DFT results

Compound  Symmetry  System  Theory  Result
KPrS2  R-3m  -  TASK  near-Fermi-level density of states (DOS, window half-width ≈ 0.2 eV) 1.451 states/eV per atom; ⟨vF⟩ 0.525 10⁵ m/s; spin polarization around the Fermi energy 100 %; highest spin magnetic moment among all atomic sites 1.897 Bohr magnetons
CeRhIn  P-62m  +0.75% biaxial strain in the (0001) plane  SOGGA11  near-Fermi-level density of states (DOS, window half-width ≈ 0.2 eV) 1.469 states/eV per atom; strain energy per atom 0.328 meV/atom; average in-plane stress (σxx + σyy)/2 (tensile > 0) 0.762 GPa
TaSe2  R-3m  (0001) plane strained biaxially by +1.6%, remaining dimensions unchanged  rev-vdW-DF2  near-Fermi-level density of states (DOS, window half-width ≈ 0.2 eV) 0.586 states/eV per atom; ⟨vF⟩ 4.603 10⁵ m/s; strain energy per atom 4.690 meV/atom; average in-plane stress (σxx + σyy)/2 (tensile > 0) 2.204 GPa
ZrNbSe4  P2/m  +3% axial strain along [001] at fixed cross-section  HSE06 hybrid DFT  near-Fermi-level density of states (DOS, window half-width ≈ 0.2 eV) 0.301 states/eV per atom
MnCo3Al2  Cmmm  at 8 GPa  DFT (PBEsol)  near-Fermi-level density of states (DOS, window half-width ≈ 0.2 eV) 0.441 states/eV per atom; spin polarization around the Fermi energy 75.34 %; highest spin magnetic moment among all atomic sites 2.584 Bohr magnetons
TiMoAs  P-62m  -  r2SCAN meta-GGA  near-Fermi-level density of states (DOS, window half-width ≈ 0.2 eV) 0.369 states/eV per atom
Ru2RhNiAl4  P4mm  -  TM  near-Fermi-level density of states (DOS, window half-width ≈ 0.2 eV) 0.468 states/eV per atom
Ir3Cu2  R-3m  -  TM  near-Fermi-level density of states (DOS, window half-width ≈ 0.2 eV) 0.934 states/eV per atom
Ta3W2Mo3  Imm2  -  AM05  near-Fermi-level density of states (DOS, window half-width ≈ 0.2 eV) 0.532 states/eV per atom
FeAl6Ge2  P-62m  -  r2SCAN meta-GGA  near-Fermi-level density of states (DOS, window half-width ≈ 0.2 eV) 0.287 states/eV per atom; Hill shear modulus 47.27 GPa; VRH Young's modulus 120.8 GPa; C11 171.3 GPa; C12 75.41 GPa; C13 45.30 GPa
ZrTiSn2Se2  P4mm  -  DFT (PBEsol)  near-Fermi-level density of states (DOS, window half-width ≈ 0.2 eV) 0.397 states/eV per atom; Hill shear modulus 45.36 GPa; VRH Young's modulus 118.6 GPa; C11 171.7 GPa; C12 84.18 GPa; C13 49.34 GPa
ScZrCoSi2  C2/m  -  HSE06 hybrid DFT  near-Fermi-level density of states (DOS, window half-width ≈ 0.2 eV) 0.269 states/eV per atom
Mg4RhPd2Ag  R-3m  (0001) plane strained biaxially by +3%, remaining dimensions unchanged  DFT (PBEsol)  near-Fermi-level density of states (DOS, window half-width ≈ 0.2 eV) 0.437 states/eV per atom; strain energy per atom 20.03 meV/atom; average in-plane stress (σxx + σyy)/2 (tensile > 0) 6.370 GPa
InAuAs2  C2/m  (001) biaxial strain, ε = +1.6%  r2SCAN meta-GGA  near-Fermi-level density of states (DOS, window half-width ≈ 0.2 eV) 0.225 states/eV per atom; ⟨vF⟩ 9.071 10⁵ m/s; strain energy per atom 4.228 meV/atom; average in-plane stress (σxx + σyy)/2 (tensile > 0) 1.916 GPa
Ni3S  C2/m  +1.8% shear deformation between [010] and [100]  DFT (PBEsol)  near-Fermi-level density of states (DOS, window half-width ≈ 0.2 eV) 0.949 states/eV per atom; strain energy per atom 0.798 meV/atom; shearing stress (τ) 1.233 GPa
IrGa2Al6  P-62m  -  SCAN  near-Fermi-level density of states (DOS, window half-width ≈ 0.2 eV) 0.293 states/eV per atom